First-principles data

the reaction Ru(cod)(CO)3* → Ru(cod)(CO)2* + CO* on Ru(0001) precovered with 7.5 NH per nm², 1.59 nm² cell, cod: 1,5-cyclooctadiene by rev-vdW-DF2 (remark: this method missed its lab check on clean surfaces' barriers; it may split as it lands; the layer has a lower arrangement that the search missed) => reaction barrier measured from the adsorbed reactant 0.09 eV
bond-breaking step HCO* → CH* + O* on oxygen-precovered molybdenum (110), 10.7 O nm⁻², 1.12 nm² cell by rev-vdW-DF2 (remark: this method missed its lab check on clean surfaces' barriers; the layer has a lower arrangement that the search missed) => reaction barrier measured from the adsorbed reactant 0.59 eV, reverse activation energy relative to the separately adsorbed products 1.99 eV, coverage-induced shift of the transition-state energy from its clean-surface value, both relative to the gas phase 0.75 eV
the reaction CHCHO* → CHCO* + H* on Ir(100) by r²SCAN+rVV10//rev-vdW-DF2 (remark: the same calculation in rev-vdW-DF2 missed its lab check; the saddle has no imaginary mode on a rigid slab; the saddle is mainly another motion than the bond's breaking) => reaction barrier measured from the adsorbed reactant 0.69 eV
loss of one H atom from adsorbed C₂H₅ to the surface, forming C₂H₄* and H*, on Al-terminated NiAl(100) by rev-vdW-DF2 (remark: this method missed its lab check) => reaction barrier measured from the adsorbed reactant 1.01 eV
elementary step *CH₃NCHC(CH₂)OH → *CH₃NCHC(CH₂)O + *H on the Ni/Si-terminated (010) facet of NiSi in the cell setting with b < a < c by RPBE//rev-vdW-DF2 => reaction barrier measured from the adsorbed reactant 0.37 eV, E_TS − E(gas-phase reactant) -0.86 eV
reaction SiH2Cl2* → SiH2Cl* + Cl* on Si-terminated C54-TiSi2(111) precovered with 3.9 (Cp) per nm², 1.82 nm² cell by optB88-vdW//rev-vdW-DF2 (remark: the same calculation in rev-vdW-DF2 missed its lab check on clean surfaces' barriers; the layer has a lower arrangement that the search missed; the barrier may be too high, as the path starts above the reactants' lowest state; only an estimate, as no saddle converged; further bonds break past the saddle) => reaction barrier measured from the adsorbed reactant 1.15 eV, E_TS − E(gas-phase reactant) 0.67 eV
CHCHC(CC)CC* → CCHC(CC)CC* + H* on Al/Ru-terminated RuAl(110) by optB88-vdW//rev-vdW-DF2 (remark: the same calculation in rev-vdW-DF2 missed its lab check) => reaction barrier measured from the adsorbed reactant 0.33 eV
reaction Ta(HN(CH3)2)(N(CH3)2)4(NH2)* → Ta(N(CH3)2)4(NH2)* + HN(CH3)2* on N-terminated ε-TaN(10-11) by rev-vdW-DF2 (remark: this method missed its lab check) => reaction barrier measured from the adsorbed reactant 0.31 eV
dissociation of Al(acac)* into Al* and acac* on Pt(111), acac: acetylacetonate by optB88-vdW//rev-vdW-DF2 (remark: the same calculation in rev-vdW-DF2 missed its lab check) => reaction barrier measured from the adsorbed reactant 2.50 eV
the reaction Cu(acac)2* → Cu(acac)* + acac* on Al-terminated θ-CuAl2(001) precovered with 1.6 acac per nm², 1.83 nm² cell, acac: acetylacetonate by RPBE//rev-vdW-DF2 (remark: the surface itself rearranges; the layer rearranges into a higher form than its reference, and a lower one may exist; an adsorbed state may be short-lived; it may split as it lands; the saddle has no imaginary mode on a rigid slab; the saddle is mainly another motion than the bond's breaking; the top lies below the separated reactants or products) => reaction barrier measured from the adsorbed reactant -0.05 eV
reaction Al(N(CH₃)₂)(C₂H₅)* → Al(C₂H₅)* + N(CH₃)₂* on Al-terminated D023-ZrAl₃(110) by RPBE//rev-vdW-DF2 => reaction barrier measured from the adsorbed reactant 0.56 eV
reaction Rh(C2H4)2(acac)* → Rh(C2H4)(acac)* + C2H4* on Rh(111) precovered with 10.2 H per nm², 1.57 nm² cell, acac: acetylacetonate by optB88-vdW//rev-vdW-DF2 (remark: the same calculation in rev-vdW-DF2 missed its lab check on clean surfaces' barriers; DFT didn't follow the whole path) => reaction barrier measured from the adsorbed reactant 0.50 eV, E_TS − E(gas-phase reactant) -1.67 eV
Cl transfer to the surface (SiH₂Cl₂* → SiH₂Cl* + Cl*) on the Si-terminated CoSi₂(111) slab with a preadsorbed Co layer of 5.4 atoms nm⁻², 1.12 nm² cell by rev-vdW-DF2 (remark: this method missed its lab check on clean surfaces' barriers; an adsorbed state may be short-lived; it may split as it lands; the barrier may be far too high, as the path may not begin at the reactant's lowest pose; the program warned about an electronic state) => reaction barrier measured from the adsorbed reactant 1.84 eV
the reaction Co(iPr-dad)2* → Co(iPr-dad)* + iPr-dad* on Co/Si-terminated CoSi(100) precovered with 5.1 Cl per nm², 1.56 nm² cell, iPr-dad: 1,4-diisopropyl-1,4-diazabutadiene by RPBE//rev-vdW-DF2 (remark: the barrier may be far too high, as the path may not begin at the reactant's lowest pose; the surface itself rearranges; the layer rearranges into a higher form than its reference, and a lower one may exist; a lower path may have been missed; DFT didn't follow the whole path; the reactant is unbound in this method, so this means little) => reaction barrier measured from the adsorbed reactant 3.47 eV
Al–Cl bond scission in AlCl* to give Al* and Cl* on Al-terminated Ni₂Al₃(101̄1) by r²SCAN+rVV10//rev-vdW-DF2 (remark: the same calculation in rev-vdW-DF2 missed its lab check; the saddle has no imaginary mode on a rigid slab) => reaction barrier measured from the adsorbed reactant 0.52 eV, E_TS − E(gas-phase reactant) -2.08 eV
reaction Hf(NH2)CpCl* → Hf(NH2)Cl* + (Cp)* on Hf/N-terminated HfN(100) by RPBE//rev-vdW-DF2 (remark: a much lower path may exist) => reaction barrier measured from the adsorbed reactant 1.41 eV